Simulation summary

HSEsol run on Ni₂HfB₂(100) slab in I4/mmm, 6.8 Å film finished: density of states within about 0.2 eV of the Fermi level = 0.708 states/eV per atom
DFT (PBEsol) run on Pt₃Sc₂Mg₂(101̄1) slab in R3̄m, 11.6 Å film finished: density of states within about 0.2 eV of the Fermi level = 0.519 states/eV per atom
DFT-LDA run on CuPd₂Fe, (100) slab, about 8 Å thick ({110} on the underlying tetragonal axes), with Zn for the outermost Cu finished: density of states within about 0.2 eV of the Fermi level = 0.814 states/eV per atom, spin polarisation near the Fermi level = -67.94 %, largest spin moment on one atom = 3.209 μB
N12 run on Ni₂BaSi(112̄0) slab in R3̄m, 12.0 Å film finished: density of states within about 0.2 eV of the Fermi level = 0.670 states/eV per atom
HSE06 hybrid DFT run on Ga₄Ni₂CoCa(112̄0) slab in R3̄m, 10.0 Å film finished: density of states within about 0.2 eV of the Fermi level = 0.482 states/eV per atom
DFT (PBEsol) run on MnPt2Al, (110) film, about 12 Å thick (remark: not the ground state) finished: density of states within about 0.2 eV of the Fermi level = 0.444 states/eV per atom, spin polarisation near the Fermi level = -19.41 %, largest spin moment on one atom = 4.201 μB
DFT (PBEsol) run on SnZr₂ in P6₃/mmc (remark: doubtful) finished: density of states within about 0.2 eV of the Fermi level = 0.392 states/eV per atom
HSE12s run on Al₅Rh₆Mn(010) slab in Cmmm, 6.3 Å film finished: density of states within about 0.2 eV of the Fermi level = 0.267 states/eV per atom, largest spin moment on one atom = 4.318 μB
HISS run on PdSc₂Si₂, (100) slab, about 13 Å thick (on the ordered crystal's own axes), with Zr for the outermost Sc finished: density of states within about 0.2 eV of the Fermi level = 0.327 states/eV per atom
HSE06 hybrid DFT run on AgHf₆Sb₂, (101̄0) slab, about 13 Å thick (on the ordered crystal's own axes), with Ti for the outermost Hf finished: density of states within about 0.2 eV of the Fermi level = 0.447 states/eV per atom, spin polarisation near the Fermi level = -1.40 %, largest spin moment on one atom = 1.643 μB
vdW-DF-cx run on ZnPt₆La₂ in P3̄m1 finished: density of states within about 0.2 eV of the Fermi level = 0.350 states/eV per atom
HSE06 hybrid DFT run on AlNi₇(100) slab in I4/mmm, 5.2 Å film (remark: doubtful: the cells may be in different spin or electronic states, so their differences needn't come from the stated change) finished: density of states within about 0.2 eV of the Fermi level = 0.220 states/eV per atom, spin polarisation near the Fermi level = 37.90 %, largest spin moment on one atom = 1.206 μB
r2SCAN meta-GGA run on NiCo₂PdGe₂(112̄0) slab in P3m1, 8.0 Å film finished: density of states within about 0.2 eV of the Fermi level = 0.524 states/eV per atom, spin polarisation near the Fermi level = -18.22 %, largest spin moment on one atom = 1.736 μB
r2SCAN meta-GGA run on Pd2AgCuIn in R3m, (11-20) surface, 4.3 Å film finished: density of states within about 0.2 eV of the Fermi level = 0.616 states/eV per atom
r2SCAN meta-GGA run on ZnCrTi₂ in P4/mmm finished: density of states within about 0.2 eV of the Fermi level = 0.917 states/eV per atom, mean Fermi velocity = 2.829 10⁵ m/s
HSE06 hybrid DFT run on InCuAuPt(100) slab in I4̄m2, 8.0 Å film finished: density of states within about 0.2 eV of the Fermi level = 0.291 states/eV per atom
HSE06 hybrid DFT run on Ta3WC3 in R3m finished: density of states within about 0.2 eV of the Fermi level = 0.388 states/eV per atom
EV93 run on AlPt₆Y₂ in C2/m finished: density of states within about 0.2 eV of the Fermi level = 0.434 states/eV per atom
DFT (PBEsol) run on Al₄CoIr₂ in R3̄m finished: density of states within about 0.2 eV of the Fermi level = 0.539 states/eV per atom, shear modulus (Hill average) = 75.57 GPa, Young's modulus (Hill average) = 199.3 GPa, elastic constant C11 = 305.5 GPa, elastic constant C12 = 133.6 GPa, elastic constant C13 = 124.1 GPa
HSE06 hybrid DFT run on Nb₂TiN₃(112̄0) slab in P6̄m2, 4.4 Å film finished: density of states within about 0.2 eV of the Fermi level = 0.423 states/eV per atom
DFT (PBEsol) run on RhNb(100) slab in Pmma, 13.6 Å film finished: density of states within about 0.2 eV of the Fermi level = 0.725 states/eV per atom
HISS run on TiTaSb in I4/mmm, (100) surface, 8.0 Å film finished: density of states within about 0.2 eV of the Fermi level = 0.464 states/eV per atom
DFT-LDA run on ZrMnS₃(100) slab in P2₁/m, 13.9 Å film finished: density of states within about 0.2 eV of the Fermi level = 0.424 states/eV per atom, spin polarisation near the Fermi level = 17.66 %, largest spin moment on one atom = 4.241 μB
r2SCAN meta-GGA run on Ag4In5 in C2/m, (100) surface, 15.0 Å film (remark: doubtful) finished: density of states within about 0.2 eV of the Fermi level = 0.339 states/eV per atom